Computed values

ordered InSbTe₀.₅S₁.₅Se in Pm / HSE06+D3(BJ) (remark: doubtful: the cell and its end members may not have kept one structure) / energy of mixing from InSbS2Se and InSbTe2Se in the P21/m structure: 40.75 meV/atom
In2Sb2Te3SSe2 in Pm / rSCAN (remark: doubtful: it includes the strain energy of another functional's geometry) / energy of mixing from InSbS2Se and InSbTe2Se in the P21/m structure: 27.00 meV/atom